Simulation summary

With PET-OMat-S (machine-learned potential), we obtain for cubic O3SrTi (+1% (001) biaxial strain) a ΔE vs. the undeformed cell of 2.588 meV per atom and a mean in-plane stress (negative in compression) of 3.303 GPa.

Calculations on L12 AuPd3 (No. 221) (under biaxial strain of +2% in the (110) plane, other dimensions fixed) with EAM (force field) yield a ΔE vs. the undeformed cell of 14.08 meV per atom and a mean in-plane stress (negative in compression) of 6.967 GPa.

With PBEsol+D3(BJ), we obtain for MgO2Zn (No. 187) (ε_[0001] = +1.6%, uniaxial) a ΔE vs. the undeformed cell of 1.567 meV per atom and a uniaxial stress (+ tensile, − compressive) of 2.803 GPa.

With PET-OMat-S (machine-learned potential), we obtain for Mn2NdSi2 (No. 139) (ε_[001] = -2%, uniaxial) a ΔE vs. the undeformed cell of 2.567 meV per atom and a uniaxial stress (+ tensile, − compressive) of -2.571 GPa.